First-principles data

Q: What does PBEsol give for substitutional Cl on the N site in the TiN(111)/orthorhombic Hf0.5Zr0.5O2/TiN(111) stack with 5.6 extra O atoms per nm² (0.9 Å deep in the electrode from interface 1, site with 6 Ti nearest neighbours, areal density 6.3×10¹³ cm⁻²) (remark: one site in one model)?
A: The net atomic charge of Cl from Bader analysis is -0.87 e.

Task: estimate the RPBE//r²SCAN+rVV10 result for the reaction O-H* + RuO4 → O-RuO3(OH)* on disordered RuO2 layer on Ru(0001), with 3.8 OH per nm² (a model of ruthenium's native oxide) (1.57 nm² cell) (remark: not checked against measurements; its electronic state is in doubt; one patch of a glass that a learned potential made; other bonds change too).
Answer: ΔEr for forming the adsorbed products from the non-interacting reactants, with the surface annealed 0.06 eV

Task: estimate the HSE06-D3(BJ) on r²SCAN+rVV10 geometries result for a bilayer of α-In2Se3-type In2S3 (fourfold side down) midway between AbBcA BcCaB and AbBcA CaAbC stacking (sites lettered from the bottom, anions in capitals) (remark: not checked against measurements; a layer's own planes slip at some shifts, so it may keep its form only by symmetry; sensitive to the layer spacing, which this method didn't relax).
Answer: energy relative to AbBcA BcCaB stacking 29.99 meV per unit cell

Task: estimate the r²SCAN+rVV10 result for AsH3 adsorbed on the clean NiSi(010) surface, indexed in the Pnma setting with b shortest (coverage 0.89 per nm², reacted: split into AsH (on Ni and Si) and 2 × H (on Si), 2 As-H bonds opened) (remark: not checked against measurements; the thin slab distorts; the surface is metastable, as it has a lower form; other products may be lower).
Answer: energy change on reactive adsorption of the gas-phase molecule (negative if exothermic) -2.83 eV

Task: estimate the PBEsol result for La-doped wurtzite AlN with La on 8.33% of cation sites ((0001) film, +2% epitaxial strain, one Al44La4N48 SQS supercell) (remark: not checked against measurements).
Answer: static dielectric tensor component ε11 = ε22 at constant strain (3 ∥ c) 10.42 and clamped static relative permittivity along the c axis 12.69

Task: estimate the r²SCAN on r²SCAN+rVV10 geometries result for a C atom (in C2H2F3O2; bonded to 3 F and C) of reacted CF3COOH (turned into C2H2F3O2 (with H from the slab, on Ru)) on Ru(0001), with a full layer of H in fcc hollows (coverage 0.99 per nm²) (remark: other products may be lower).
Answer: initial-state Bader charge of C (no core hole) 1.88 e, Bader charge on core-ionised C, counting the hole's positive charge 0.88 e and increase in the adsorbate's Bader electron population with the core hole (an overestimate of the charge transfer) 0.40

Task: estimate the HSE06 result for Cr_Al in monoclinic ScAl7N8 in No. 8 (ordered-alloy cell, site 2a, N coordination number 4, mean distance to these N atoms 1.91 Å, with elemental reference states as the atomic chemical potentials) (remark: a hybrid suits this metal reservoir poorly; not checked against measurements).
Answer: ΔEf(q = -2) with the Fermi energy at the VBM 10.89 eV

Q: What does r²SCAN+rVV10 give for lone chromium adatom on suspended monolayer 1H-WSe2 with one W and three of its coordinating Se atoms missing, cut from the upper surface (adsorption from the upper side, relaxed) (remark: this method missed its lab check)?
A: The out-of-plane position relative to the sheet center plane is -0.06 Å.